First-principles data

r2SCAN gives Ta4NbVN6 in P-6 a D(E) averaged from about 0.4 eV below to about 0.4 eV above E$_F$ of 0.165 states/eV per atom.
PBEsol gives vesignieite BaH$_2$Cu$_3$V$_2$O$_{10}$ in C2/m a D(E) averaged from about 0.4 eV below to about 0.4 eV above E$_F$ of 0.386 states/eV per atom.
r2SCAN predicts that TaNb$_2$N$_3$ in P2$_1$/m (uniaxially strained by +1% along [001]) has a D(E) averaged from about 0.4 eV below to about 0.4 eV above E$_F$ of 0.398 states/eV per atom, an energy difference ΔE with respect to the unstrained lattice of 0.457 meV atom⁻¹ and a uniaxial stress σ (positive in tension) of 1.625 GPa.
PBEsol gives VTaC$_2$ in P-6 (at 5 gigapascals) (remark: doubtful: the average over energy may be far from the value at the Fermi level itself, and can even change the other way) a D(E) averaged from about 0.4 eV below to about 0.4 eV above E$_F$ of 0.473 states/eV per atom.
PBEsol predicts that CoFe$_2$O$_4$ in Fd-3m ((001) in-plane biaxial strain of +0.5%) has a D(E) averaged from about 0.4 eV below to about 0.4 eV above E$_F$ of 0.811 states/eV per atom, an electron spin polarization in an energy window around E$_F$ of -91.76 %, a largest atomic spin magnetic moment of 2.196 μB, an energy difference ΔE with respect to the unstrained lattice of 0.263 meV atom⁻¹ and a mean in-plane stress σ$_∥$ (positive = tensile) of 1.002 GPa.
r2SCAN gives Cu$_2$SnO$_4$ in Fd-3m a D(E) averaged from about 0.4 eV below to about 0.4 eV above E$_F$ of 0.524 states/eV per atom, an electron spin polarization in an energy window around E$_F$ of -98.46 % and a largest atomic spin magnetic moment of 0.685 μB.
PBEsol predicts that Nb$_3$WO$_8$ in P2/m has a D(E) averaged from about 0.4 eV below to about 0.4 eV above E$_F$ of 0.437 states/eV per atom.
rev-vdW-DF2 predicts that Hf5Pt3Si8 in Pm (on the lattice of Ti5Pt3Si8) has a D(E) averaged from about 0.4 eV below to about 0.4 eV above E$_F$ of 0.341 states/eV per atom.
r2SCAN predicts that AgCuIn in Cm has a D(E) averaged from about 0.4 eV below to about 0.4 eV above E$_F$ of 0.221 states/eV per atom.
PBEsol gives HfZr2N3 in Cm a D(E) averaged from about 0.4 eV below to about 0.4 eV above E$_F$ of 0.252 states/eV per atom.
LDA predicts that RuCo$_2$NiSi$_8$ in Cm (at 4 gigapascals) has a D(E) averaged from about 0.4 eV below to about 0.4 eV above E$_F$ of 0.344 states/eV per atom.
LAK predicts that CuO in Fm-3m has a D(E) averaged from about 0.4 eV below to about 0.4 eV above E$_F$ of 0.763 states/eV per atom.